Computed values

Zr₂Ru₃Ni [R3̄m] | r²SCAN+rVV10 | calculated VBM–CBM gap: 0.00 eV